Computed values

Q: What does HSE06 give for a near-interface Ge vacancy, HfO2/SiO2 on (001) Si0.5Ge0.5 strained to the Si lattice (depth 1.7 Å into Si0.5Ge0.5 from interface 1 (top Si0.5Ge0.5(001)/SiO2 interface), bonded to 4 Si) (remark: one site in one model; a nearby site is lower; a lower state of another sort isn't counted; includes a wider rearrangement of the stack; not converged with the cell's size; this method missed its lab check)?
A: The vertical level above valence band of Si0.5Ge0.5 (charge -1 to -2) is 0.83 eV, the relaxation energy after the vertical transition (charge -1 to -2) is 0.15 eV, the vertical level above valence band of Si0.5Ge0.5 (charge -2 to -1) is 0.47 eV, the relaxation energy after the vertical transition (charge -2 to -1) is 0.20 eV and the mass-weighted displacement ΔQ between the charge states (-1/-2) is 2.6 amu^½ Å.